Simulation summary

interstitial O in a-InGaZnO4 at a reduced density of 5.24 g/cm³, peroxo site, q = 0 geometry: d(O–Ga) = 1.89 Å, d(O–Zn) = 2.11 Å, d(O′–Ga) = 1.93 Å, d(O′–Zn) = 2.18 Å; DD-PBE0 (remark: a learned potential made the glass; not checked against measurements, and a related check on crystals missed; one site in one model); (0/2-) charge transition level below the CBM: 1.60 eV; (0/2-) charge transition level above the VBM: 2.14 eV